Computed values

rev-vdW-DF2 run on dissociation of adsorbed SiFCH3 into adsorbed CH3 and SiF on the Si-terminated C54 TiSi2(111) surface (remark: this method missed its lab check; the surface itself rearranges) finished: activation barrier relative to the adsorbed reactant = 1.43 eV
RPBE//rev-vdW-DF2 run on the reaction CH3C(CH)CHC(CH)CH3* → CH3C(C)CHC(CH)CH3* + H* on Ru(10-15) finished: activation barrier relative to the adsorbed reactant = 0.34 eV
r2SCAN+rVV10//rev-vdW-DF2 run on the reaction cyclo[C(CC)CHCHCHCHCH]* → cyclo[C(CC)CCHCHCHCH]* + H* on Mo(111) (remark: the same calculation in rev-vdW-DF2 missed its lab check) finished: activation barrier relative to the adsorbed reactant = 0.69 eV
RPBE//rev-vdW-DF2 run on loss of a C atom from CNH2* to the Rh(111) surface, leaving NH2* + C* finished: activation barrier relative to the adsorbed reactant = 1.88 eV
optB88-vdW//rev-vdW-DF2 run on splitting of an adsorbed NHNH molecule into 2 NH adspecies on Ir(111) (remark: the same calculation in rev-vdW-DF2 missed its lab check) finished: activation barrier relative to the adsorbed reactant = 1.09 eV, transition-state energy referenced to the vapour-phase reactant = -0.98 eV
rev-vdW-DF2 run on reaction Ti(N(CH3)2)2(NH3)Cl* → Ti(N(CH3)2)2(HCl)(NH2)* on N/Ti-terminated TiN(100) (remark: this method missed its lab check) finished: activation barrier relative to the adsorbed reactant = 1.64 eV
r2SCAN+rVV10//rev-vdW-DF2 run on NiSi(010) surface step CH4(ad) → CH3(ad) + H(ad) (Ni/Si-terminated, cell edges b < a < c) (remark: the same calculation in rev-vdW-DF2 missed its lab check) finished: activation barrier relative to the adsorbed reactant = 1.26 eV, transition-state energy referenced to the vapour-phase reactant = 1.11 eV